First-principles data

We ran r2SCAN+rVV10 on Y6Bi3SbTe2 in C2/m and found that its mean Bader basin volume (Y) is 17.3 Å³, its mean Bader basin volume (Bi) is 43.8 Å³, its mean Bader basin volume (Sb) is 43.0 Å³ and its mean Bader basin volume (Te) is 42.0 Å³.
When Cs2NpI2Br4 in I4/mmm is calculated with r2SCAN+U, the mean Bader basin volume (Cs) is 42.1 Å³, the mean Bader basin volume (Np) is 19.9 Å³, the mean Bader basin volume (I) is 52.1 Å³ and the mean Bader basin volume (Br) is 42.7 Å³.